## fcc Rh, Ag_Rh
RPBE results
remark: the same calculation in PBEsol missed its lab check
trace of the relaxation volume tensor: 3.6 Å^3
slope of the defect formation energy versus biaxial strain in the (111) plane (tensile positive): -79 meV/%
formation energy change per unit tensile strain under [100] uniaxial stress: -21 meV/%

## elementary step CCHC(O)CHC* + * → CCHCO* + CHC* on Ru(0001)
optB88-vdW//rev-vdW-DF2 results
remark: the same calculation in rev-vdW-DF2 missed its lab check
transition-state energy relative to the adsorbed reactant: 1.17 eV